## C15 MgZn2 in Fd-3m, V_{Zn}^{0}, 24-atom cell, Mg-rich
PBE results
remark: doubtful
formation energy: 0.27 eV

## PdIn in P4/mmm, Hg_{In}, under +1% of biaxial strain in the (001) plane, 25% Hg
PBEsol results
density of states within about 0.4 eV of the Fermi level: 0.399 states/eV per atom

## AlB5N6 in Cm, C_{N} (site 2 of 6), 1 in 18
r2SCAN+rVV10 results
remark: doubtful
net spin moment of the cell: 1 μB

## TiCoSi in Pnma, (001) face, 10.3 Å film
r²SCAN results
work function: 3.73 eV